First-principles data

We ran rev-vdW-DF2//r2SCAN+rVV10 on the reaction MoF6 → MoF5* + F* on bare NiAl(110) (0.92 nm² cell) (remark: not checked against measurements; other bonds change too) and found that its reaction energy with the products still adsorbed and the surface annealed, referenced to the separated reactants is -2.95 eV. We ran optB88-vdW//r2SCAN+rVV10 on tricarbonyl(trimethylenemethane)ruthenium adsorbed on a full inhibitor layer of butanethiol (bound by BuSH + OH* → C4H9S* + H2O; 5.7 per nm²) on OH-covered wurtzite CoO(0001) (5.7 bridging OH/nm²) as a model for the native oxide on Co (surface cell area 1.40 nm²) (remark: not checked against measurements; this method nearly closes the oxide's gap) and found that its adsorption energy for molecular (undissociated) adsorption, negative if favorable is -0.50 eV. We ran optB88-vdW//r2SCAN+rVV10 on the reaction GaCl3 → GaCl2* + Cl* at a full inhibitor layer of aniline (bound by aniline + OH* → C6H6N* + H2O; 4.5 per nm²), less one molecule per cell, on amorphous Al2O3 with 7.2 OH per nm² (1.11 nm² cell) (remark: not checked against measurements; one patch of a glass that a learned potential made; the slab has a lower form; the top may be a constrained point on the way into the layer) and found that its transition-state energy referenced to the reactants at infinite separation is -0.99 eV and its ΔE_TS = E_TS(with inhibitor) − E_TS(without inhibitor), best site on each surface is 0.65 eV. When the reaction Ru(EtCp)2 → C14H17Ru* + H* (by C-H scission; Ru(EtCp)2 = bis(ethylcyclopentadienyl)ruthenium) on bare rhodium(111) (surface cell area 0.99 nm²) is calculated with RPBE//r2SCAN+rVV10 (remark: not checked against measurements; its electronic state is in doubt; r2SCAN+rVV10's magnetism here may be an artefact), the reaction energy with the products still adsorbed and the surface annealed, referenced to the separated reactants is 0.53 eV. We ran optB88-vdW//r2SCAN+rVV10 on the reaction O-H* + Mo(NMe2)4 → O-Mo(NMe2)3* + HNMe2 (Mo(NMe2)4 = tetrakis(dimethylamido)molybdenum) at a full inhibitor layer of bis(dimethylamino)dimethylsilane (bound by SiMe2(NMe2)2 + H* → SiC4H12N* + C2H7N; 2.1 per nm²) on amorphous SiO2 with 4.1×10¹⁴ OH/cm² (surface cell area 1.45 nm²) (remark: not checked against measurements; one patch of a glass that a learned potential made; the slab has a lower form) and found that its E(adsorbed products) − E(separated reactants) is -0.43 eV and its reaction energy to the fully separated products, referenced to the separated reactants is 0.11 eV. When the initial uptake of Mo(CO)6 with no inhibitor on Si(110) surface with a single H on each top-layer Si atom versus an amorphous SiO2 surface with 4.1 OH per nm² (precursor gas at 10 Pa) is calculated with transition-state theory on r2SCAN+rVV10 (no better than guessing on published processes) (remark: this method missed its lab check on sticking probabilities; first steps on ideal surfaces, not a film's selectivity; one patch of a glass that a learned potential made; the slab has a lower form; this approach missed its lab check on selectivity), the log10[R(H/Si(110))/R(SiO2)] at T = 150 °C is -8.6, the log10[R(H/Si(110))/R(SiO2)] at T = 250 °C is -6.7 and the log10[R(H/Si(110))/R(SiO2)] at T = 350 °C is -5.5. We ran transition-state theory on r2SCAN+rVV10 on tetrakis(dimethylamido)hafnium adsorbed on clean TiC(100) surface (surface cell area 1.21 nm², p = 10 Pa) (remark: not checked against measurements) and found that its log10 of the equilibrium fractional coverage by the intact molecule at 250 °C, ignoring reactions is 0.0. When the reaction WF6 → WF5* + F* at a full inhibitor layer of acetylacetone (enol) (bound by Hacac → C5H7O2* + ½ H2; 2.7 per nm²) on bare tungsten(110) (surface cell area 1.48 nm²) is calculated with r2SCAN+rVV10 (remark: not checked against measurements; the inhibitors move aside, over an unknown barrier), the E(adsorbed products) − E(separated reactants) is 0.18 eV. We ran HSE06-D3(BJ)//r2SCAN+rVV10 on the reaction [C3H7O]* + Hf(NMe2)4 → NMe2* + [C3H7O]Hf(NMe2)3 (Hf(NMe2)4 = tetrakis(dimethylamido)hafnium) at a full inhibitor layer of isopropanol (bound by iPrOH + OH* → C3H7O* + H2O; 5.0 per nm²) on amorphous HfO2 with 6.7 OH per nm² (1.19 nm² cell) (remark: not checked against measurements; one patch of a glass that a learned potential made) and found that its E(adsorbed products) − E(separated reactants) is -0.13 eV. We ran RPBE//r2SCAN+rVV10 on the reaction C8H20NSi* → CH2* + C7H18NSi* at a full inhibitor layer of butyl(dimethylamino)dimethylsilane (bound by SiMe2(nBu)(NMe2) → SiC8H20N* + ½ H2; 2.0 per nm²) on bare Mo(110) (1.54 nm² cell) (remark: r2SCAN+rVV10 missed its lab check on layers' densities and losses; the products may lie far above their lowest places) and found that its E_rxn, adsorbed final state is 0.20 eV. When H2 adsorbed on a full inhibitor layer of isopropanol (bound by iPrOH → C3H7O* + ½ H2; 3.4 per nm²) on bare Cu(111) (1.48 nm² cell, gas at 10 Pa) is calculated with transition-state theory on r2SCAN+rVV10 (remark: this method missed its lab check on layers' densities and losses), the log10 of the equilibrium fractional coverage by the intact molecule at 250 °C, ignoring reactions is -8.4. We ran transition-state theory on r2SCAN+rVV10 on the reaction C2H3O2* + H2 → AcOH + H* at a full inhibitor layer of acetic acid (bound by AcOH → C2H3O2* + ½ H2; 7.2 per nm²) on bare Pt(111) (1.67 nm² cell, gas at 10 Pa) (remark: this method missed its lab check on layers' densities and losses) and found that its log10 of the reverse rate constant in s⁻¹ at 250 °C is 6.0, its E_a for desorption of the gaseous product (Arrhenius, 250 °C) is 0.57 eV, its log10(ν_des / s⁻¹) of the gaseous product at 250 °C is 16.8, its 250 °C desorption rate constant of the gaseous product, as log10(k/s⁻¹) is 11.3 and its log10 of the reaction probability per impingement at T = 250 °C is -3.8.